First-principles data

| Crystal | System | Theory | Remark | ΔE<sub>seg</sub> from a substitutional site in bulk IrAl (negative = attractive) [eV] |
|---|---|---|---|---|
| S substituting for Ir at the Σ3 (112)[1-10] symmetric tilt grain boundary in CsCl-type IrAl | substituting on the most compressed Ir site, one solute atom per 0.88 nm² | r2SCAN meta-GGA | not checked against measurements | -0.77 |